Simulation summary

Ta2O5 (space group Cm), +4.5% shear strain between [100] and [010] | r²SCAN | average nearest-neighbor distance 1.932 Å | minimum first-shell coordination distance d$_{min}$ of O 1.864 Å
tetragonal PbSn$_{4}$Se$_{5}$ (space group I4/mmm, No. 139), under uniaxial strain of +2.4% in the [100] direction, other dimensions fixed | PBE | average nearest-neighbor distance 3.016 Å | minimum first-shell coordination distance d$_{min}$ of Se 2.992 Å | longest Se bond length in the first coordination shell 3.106 Å